{"compound": "α-cristobalite SiO2(101) surface with 4.9 single silanol groups/nm²", "system": "reaction Al-O-H* + SiH(NMe2)3 → Al-O-SiH(NMe2)2* + HNMe2 (next cycle's ligand exchange; following O-H* + AlMe3 → O-AlMe2* + CH4 and then O-AlMe2* + H2O → O-AlMe(OH)* + CH4 and then O-AlMe(OH)* + H2O → O-Al(OH)2* + CH4; the grafted Al is bonded to one O and one OH of the surface), 1.63 nm² supercell", "method": "r²SCAN+rVV10", "remark": "the saddle covers only part of the step; the starting surface has a lower form", "TS imaginary frequency (lower bound) [cm-1]": 353}